Simulation summary

## ZrAu2Ga, thin (110)-oriented layer, thickness ≈ 9 Å, Ag substituted for the outermost Au
PBEsol results
mean distance to the nearest neighbour: 2.815 Å
height between the outermost atoms: 7.730 Å
distance from a replaced site to the nearest atom of the rest of the film: 2.872 Å

## V3S4 [C2/m], (010) surface, 4.8 Å film
r²SCAN results
remark: not the ground state
mean distance to the nearest neighbour: 2.272 Å
distance between the film's outermost nuclei: 4.038 Å
shortest distance between two atoms: 2.220 Å

## Ti4MoC4 [I4/m], (001)-oriented surface, 8.6 Å thick film
r²SCAN results
mean distance to the nearest neighbour: 2.074 Å
distance between the film's outermost nuclei: 6.637 Å
shortest distance between two atoms: 2.045 Å

## PtTe5 [P2/m], (100) surface, 20.4 Å film
r²SCAN results
mean distance to the nearest neighbour: 2.757 Å
distance between the film's outermost nuclei: 18.81 Å
shortest distance between two atoms: 2.687 Å